| compound | space group | theory | result |
|---|---|---|---|
| Ga2Mo3Ti3 | R32, rhombohedral | r²SCAN | magnitude of CQ(Mo) 7.41 MHz; frequency of the uppermost Mo NQR line 2.20 MHz; EFG Vzz (Ga) 1.00 ×10²¹ V/m²; electric field gradient asymmetry η at the gallium nucleus 0.00; magnitude of CQ(Ga) 4.13 MHz; frequency of the uppermost Ga NQR line 2.07 MHz |
| LaCoRu | Imma | r²SCAN | magnitude of CQ(Co) 37.6 MHz; frequency of the uppermost Co NQR line 8.05 MHz; EFG Vzz (Ru) -9.38 ×10²¹ V/m²; electric field gradient asymmetry η at the ruthenium nucleus 0.81; magnitude of CQ(Ru) 104 MHz; frequency of the uppermost Ru NQR line 28.5 MHz |
| SnNiCu2 | Pmmn, orthorhombic | r²SCAN | magnitude of CQ(Ni) 9.51 MHz; frequency of the uppermost Ni NQR line 5.02 MHz; EFG Vzz (Sn) 4.05 ×10²¹ V/m²; electric field gradient asymmetry η at the tin nucleus 0.02 |
| Sn2Al3RuSc3 | P-62m, hexagonal | r²SCAN | magnitude of CQ(Ru) 5.79 MHz; frequency of the uppermost Ru NQR line 1.74 MHz; EFG Vzz (Al) -3.27 ×10²¹ V/m²; electric field gradient asymmetry η at the aluminum nucleus 0.23; magnitude of CQ(Al) 11.6 MHz; frequency of the uppermost Al NQR line 3.45 MHz |
| Sn2Ag4La3Ge2 | Immm, orthorhombic | r²SCAN | magnitude of CQ(Ge) 34.3 MHz; frequency of the uppermost Ge NQR line 5.36 MHz |
| Sc2Ba2O5 | C2/c, monoclinic | r²SCAN | magnitude of CQ(Sc) 32.2 MHz; frequency of the uppermost Sc NQR line 6.84 MHz |
| TiVGa2 | P4/mmm | r²SCAN | magnitude of CQ(V) 2.19 MHz; frequency of the uppermost V NQR line 0.469 MHz; EFG Vzz (Ga) -7.95 ×10²¹ V/m²; electric field gradient asymmetry η at the gallium nucleus 0.21; magnitude of CQ(Ga) 32.9 MHz; frequency of the uppermost Ga NQR line 16.5 MHz |
| TiTaC | P3m1 | r²SCAN | magnitude of CQ(Ta) 276 MHz; frequency of the uppermost Ta NQR line 59.1 MHz; EFG Vzz (C) 0.13 ×10²¹ V/m²; electric field gradient asymmetry η at the carbon nucleus 0.00 |
| C10H24N2NiO6 | C2, monoclinic | r2SCAN+rVV10 | magnitude of CQ(Ni) 18.7 MHz; frequency of the uppermost Ni NQR line 9.36 MHz |
| BaAuInSn2 | Imm2 | r²SCAN | magnitude of CQ(In) 159 MHz; frequency of the uppermost In NQR line 25.4 MHz |
| Y6BiAs3S2 | C2/m | r²SCAN | magnitude of CQ(S) 1.23 MHz; frequency of the uppermost S NQR line 0.652 MHz |
| Al2RuSc3 | P4/mmm, tetragonal | r²SCAN | magnitude of CQ(Al) 1.47 MHz; frequency of the uppermost Al NQR line 0.442 MHz |
| Ca4Co2NiC5 | C2/m | r²SCAN | magnitude of CQ(Ni) 24.1 MHz; frequency of the uppermost Ni NQR line 12.1 MHz |
| C15H9BrClN2O3Re | P-1, triclinic | r2SCAN+rVV10 | magnitude of CQ(Br) 222 MHz; frequency of the uppermost Br NQR line 111 MHz; EFG Vzz (Cl) 34.5 ×10²¹ V/m²; electric field gradient asymmetry η at the chlorine nucleus 0.14; magnitude of CQ(Cl) 68.2 MHz; frequency of the uppermost Cl NQR line 34.2 MHz |
| Cu17MgLa | R3m, rhombohedral | r²SCAN | magnitude of CQ(Mg) 0.721 MHz; frequency of the uppermost Mg NQR line 0.216 MHz |
| MnCuCe2S5 | Cmc2_1, orthorhombic | r²SCAN | magnitude of CQ(Mn) 21.5 MHz; frequency of the uppermost Mn NQR line 6.37 MHz |
| RuCaAs2 | P4/nmm, tetragonal | r²SCAN | magnitude of CQ(Ru) 54.6 MHz; frequency of the uppermost Ru NQR line 16.4 MHz |
| NaInTeSe | Cc | r2SCAN+rVV10 | magnitude of CQ(In) 150 MHz; frequency of the uppermost In NQR line 24.9 MHz; EFG Vzz (Te) -33.0 ×10²¹ V/m²; electric field gradient asymmetry η at the tellurium nucleus 0.76; EFG Vzz (Se) -21.5 ×10²¹ V/m²; electric field gradient asymmetry η at the selenium nucleus 0.60 |
| Na2CaLuF8 | I-4m2 | r²SCAN | magnitude of CQ(Lu) 84.1 MHz; frequency of the uppermost Lu NQR line 18.0 MHz; EFG Vzz (F) 3.35 ×10²¹ V/m²; electric field gradient asymmetry η at the fluorine nucleus 0.27 |
| Sr3SbAs | P2_1/c, monoclinic | r2SCAN+rVV10 | magnitude of CQ(As) 39.5 MHz; frequency of the uppermost As NQR line 21.6 MHz |
| C22H28MgN2O10 | P-1, triclinic | r2SCAN+rVV10 | magnitude of CQ(Mg) 8.76 MHz; frequency of the uppermost Mg NQR line 2.50 MHz |
| LaNi2Rh3 | P6/mmm | r²SCAN | magnitude of CQ(Ni) 4.78 MHz; frequency of the uppermost Ni NQR line 2.39 MHz; EFG Vzz (Rh) -3.86 ×10²¹ V/m²; electric field gradient asymmetry η at the rhodium nucleus 0.21 |
| CuZrGeP | P4/nmm, tetragonal | r²SCAN | magnitude of CQ(Cu) 5.85 MHz; frequency of the uppermost Cu NQR line 2.92 MHz; EFG Vzz (Ge) -14.1 ×10²¹ V/m²; electric field gradient asymmetry η at the germanium nucleus 0.00; magnitude of CQ(Ge) 66.8 MHz; frequency of the uppermost Ge NQR line 11.1 MHz |
| Cu2CaSi8O20 | P-42_1c, tetragonal | r²SCAN | magnitude of CQ(Cu) 77.9 MHz; frequency of the uppermost Cu NQR line 39.1 MHz |
| In4SrBa | Imm2, orthorhombic | r²SCAN | magnitude of CQ(Sr) 10.5 MHz; frequency of the uppermost Sr NQR line 1.74 MHz |
| NiAs-type AlAs | P63/mmc | r²SCAN | magnitude of CQ(As) 9.57 MHz; frequency of the uppermost As NQR line 4.79 MHz |
| AuCuO2 | I4_122, tetragonal | r²SCAN | magnitude of CQ(O) 3.24 MHz; frequency of the uppermost O NQR line 0.923 MHz |
| rhombohedral NiLaO3 | - | r2SCAN+U | magnitude of CQ(Ni) 1.32 MHz; frequency of the uppermost Ni NQR line 0.661 MHz; EFG Vzz (O) 11.7 ×10²¹ V/m²; electric field gradient asymmetry η at the oxygen nucleus 0.02; magnitude of CQ(O) 7.21 MHz; frequency of the uppermost O NQR line 2.16 MHz |
| AuScS2 | P2/c | r²SCAN | magnitude of CQ(S) 12.4 MHz; frequency of the uppermost S NQR line 6.21 MHz |
| Al2Pd3Nb | P4/mmm, tetragonal | r²SCAN | magnitude of CQ(Al) 0.263 MHz; frequency of the uppermost Al NQR line 0.079 MHz |
| CaBa2Sb2 | Ibam, orthorhombic | r2SCAN+rVV10 | magnitude of CQ(Ca) 1.55 MHz; frequency of the uppermost Ca NQR line 0.330 MHz; EFG Vzz (Sb) 3.40 ×10²¹ V/m²; electric field gradient asymmetry η at the antimony nucleus 0.90; magnitude of CQ(Sb) 44.7 MHz; frequency of the uppermost Sb NQR line 12.0 MHz |
| Zr2VPtN | P4/mmm | r²SCAN | magnitude of CQ(V) 13.1 MHz; frequency of the uppermost V NQR line 2.81 MHz; EFG Vzz (N) -0.59 ×10²¹ V/m²; electric field gradient asymmetry η at the nitrogen nucleus 0.00; magnitude of CQ(N) 0.293 MHz; frequency of the uppermost N NQR line 0.219 MHz |